Computed values

compound	case	method	remark	energy relative to the average O site (charge +1) [eV]
H at an interstitial site in amorphous Sn-Zn oxide (Sn:Zn = 1:2 at. ratio)	mean value for oxygen sites that each bond to 3 zinc atoms	DFT-r2SCAN	a learned potential made the glass; not checked against measurements	-0.55
H interstitial in amorphous In-Sn-Zn-O (In:Sn:Zn = 1:1:1)	mean value for oxygen sites that each bond to 3 tin atoms	DFT-r2SCAN	a learned potential made the glass; not checked against measurements	0.25